| crystal | space group | method | remark | highest zone-center phonon [cm-1] |
|---|---|---|---|---|
| CaGe(PO4)2 | C2/c | r²SCAN | without LO-TO splitting | 1217 |
| BiTiBO5 | C2/c | r²SCAN | has imaginary modes; without LO-TO splitting | 925 |
| BaNi2V2O8 | R-3 | r2SCAN+U | without LO-TO splitting | 947 |
| TiMnS₃ | R-3 | r²SCAN | without LO-TO splitting | 345 |
| GeTe₂F₁₂ | Pnnm | r2SCAN+rVV10 | without LO-TO splitting | 695 |
| MoTa₂SeS₅ | Cm | r2SCAN+rVV10 | has imaginary modes; without LO-TO splitting | 394 |
| TaLaCa₂O₆ | C2/m | r²SCAN | has imaginary modes; without LO-TO splitting | 774 |
| Ho2ZnS4 | Pnma | r²SCAN | without LO-TO splitting | 369 |
| C₈H₁₀FeO₄ | P-1 | r2SCAN+rVV10 | without LO-TO splitting | 3072 |
| AuNb(PO4)2 | C2/m | r²SCAN | has imaginary modes; without LO-TO splitting | 1235 |
| Bi2Sn4Se7 | C2/m | r2SCAN+rVV10 | without LO-TO splitting | 155 |
| Al₂La₂GeS₈ | Cmc2₁ | r²SCAN | without LO-TO splitting | 501 |
| PdLa₃O₆ | R-3 | r²SCAN | without LO-TO splitting | 544 |
| β-BaZrP₂O₈ | - | r²SCAN | has imaginary modes; without LO-TO splitting | 1206 |
| Cu2BeSnS4 | I-42m | r²SCAN | without LO-TO splitting | 544 |
| GeVO₄ | I-4 | r2SCAN+U | without LO-TO splitting | 918 |
| MnZn₂O₄ | P4₃22 | r2SCAN+U | without LO-TO splitting | 686 |
| SnPO₄ | C2/m | r²SCAN | has imaginary modes; without LO-TO splitting | 1185 |
| CuYSb₂ | P4/nmm | r²SCAN | without LO-TO splitting | 174 |
| orthorhombic TiEu₂O₅ | - | r²SCAN | without LO-TO splitting | 817 |
| CeLa₃Na₄S₈ | R-3m | r2SCAN+rVV10 | without LO-TO splitting | 268 |
| LiEu(SO4)2 | P-4n2 | r²SCAN | has imaginary modes; without LO-TO splitting | 1214 |
| LaPd2As2 | I4/mmm | r²SCAN | without LO-TO splitting | 232 |
| Zn₂VO₇P | Cm | r²SCAN | without LO-TO splitting | 1061 |
| In₂BiTe₄ | P4/nnc | r2SCAN+rVV10 | without LO-TO splitting | 197 |
| Mn₄ZnAgSe₈ | F-43m | r²SCAN | without LO-TO splitting | 258 |
| titanium pyroarsenate (TiAs₂O₇) | C2/c | r²SCAN | without LO-TO splitting | 1009 |
| WZn₂CuO₆ | P1 | r²SCAN | without LO-TO splitting | 843 |
| AuGaS2 | R-3m | r²SCAN | without LO-TO splitting | 441 |
| BiSrBa₃O₆ | R-3 | r²SCAN | without LO-TO splitting | 519 |
| SnCa₂I₆ | P-31m | r2SCAN+rVV10 | without LO-TO splitting | 194 |
| ZnScAlO4 | Imma | r²SCAN | without LO-TO splitting | 696 |